A pair made of a N substitutional on O and a Ge substitutional on Al (NO–GeAl) in corundum (Al₂O₃) (charge +1, spin 1/2, about C1 symmetry, nucleus: Al with 5 O at 1.82 to 1.98 Å and 1 N at 2.05 Å, 2.05 Å from the atom with the most spin) was studied in r2SCAN on HSE06 geometries (remark: the isotropic part lacks core polarization), where its isotropic ²⁷Al hyperfine coupling a equals -5.38 MHz and its axial ²⁷Al hyperfine coupling b (A∥ = a + 2b) equals 2.39 MHz. An O atom (bonded to 3 In; to 2 In and 1 Zn without the defect; 3.83 Å from the defect) at interstitial H (charge -1; as a hydroxyl; nearest metals Zn at 2.4 Å, Zn at 2.4 Å, In at 2.6 Å, In at 2.7 Å and Zn at 2.7 Å) in amorphous indium zinc oxide with an atomic In:Zn ratio of 1:2 was studied in r2SCAN meta-GGA (remark: such values missed their lab check; a learned potential made the glass; it may ionize in a larger cell; metals trap two of the electrons, and in HSE06 such forms are almost never as stable as charge +1; includes a lasting rearrangement of the glass), where its quadrupole coupling C_Q of ¹⁷O equals -5.89 MHz and its field-gradient asymmetry η equals 0.86.